Simulation summary

- Fe2Pt3Co7 [C2/m]: EAM (force field) lowest zone-center optical phonon frequency (negative if imaginary) 71.82 cm-1
- TiWCoCu [Pm]: SevenNet-0 (machine-learned potential) (remark: doubtful: it relaxed to a cell whose proportions differ from the given one's by over 8%) lowest zone-center optical phonon frequency (negative if imaginary) 69.28 cm-1
- Y₅NiSe₄ [I4/m]: DFT-PBEsol lowest zone-center optical phonon frequency (negative if imaginary) 77.99 cm-1
- LiIn3As2S2 [P-4m2]: BEEF-vdW (remark: doubtful: the result may have an error that comes from the set-up or the analysis) lowest zone-center optical phonon frequency (negative if imaginary) -107.8 cm-1